Calculated properties

At the RPBE level, Mg at the Σ7 (321)[-111] symmetric tilt grain boundary in fcc Rh (1.23 solute atoms per nm²) (remark: the same calculation in r2SCAN missed its lab check) shows a ΔE_seg of the lowest-energy segregation site vs. the most stable bulk Rh site (negative = favourable) of -0.19 eV.
At the r²SCAN+rVV10 level, (Li, Ti)-codoped w-AlN with Li on 2.08% and Ti on 4.17% of cation sites (fully relaxed, one Al45Ti2LiN48 SQS, uniform switching through the layered hexagonal (P6_3/mmc) structure) (remark: this method missed its lab check; real films switch at far lower fields) shows an E_c,int from the path's maximum slope, forward direction of 25.6 MV/cm and an E_c (intrinsic, max. path slope, backward) of 25.6 MV/cm.
According to r²SCAN ΔSCF, a calcium substitutional on gallium neighboring a lithium substitutional on gallium in monoclinic Ga2O3 (charge -1, on the Ga site with 4 O at 1.84 to 1.87 Å and the Ga site with 6 O at 1.94 to 2.07 Å, atom: O with 1 O at 1.50 Å, 1 Li at 1.92 Å, 1 Ga at 2.01 Å and 1 Ca at 2.36 Å, 1.9 Å from the defect) (remark: such values missed their lab check; less sure, as charge may have moved towards the hole) has an oxygen 1s core-electron binding energy minus its value at the same site in the defect-free lattice of 1.20 eV, an O 1s core-level shift with respect to the site-averaged pristine bulk value of 0.98 eV and a screening contribution to the O 1s binding-energy shift with respect to the corresponding site in the pristine crystal of 0.06 eV.
According to harmonic transition-state theory on optB88-vdW//rev-vdW-DF2, the reaction WH2Cp2* + H* → WH2(Cp)* + CpH* on W(110) (remark: the same calculation in rev-vdW-DF2 missed its lab check on barriers; an adsorbate's ring lies on the surface, and has nearly left its metal; the saddle is only one stage's, and another may be higher; the barrier may be far too high, as the path may not begin at the reactant's lowest pose; DFT didn't follow the whole path) has a log10 of the forward rate constant in s⁻¹ at 200 °C, per site at unit coverages of -1.9, a log10 of the forward rate constant in s⁻¹ at 300 °C, per site at unit coverages of 0.7 and a log10 of the forward rate constant in s⁻¹ at 400 °C, per site at unit coverages of 2.5.